crystal; space group; theory; formation energy [eV per atom]
WP4; No. 15; r2SCAN; -0.29
Sc11Rh4Ga9; No. 65; r2SCAN; -0.80
EuAmZrTiO6; No. 216; r²SCAN+U; -3.44
Mg6IrBi2; Immm; r²SCAN+rVV10; -0.25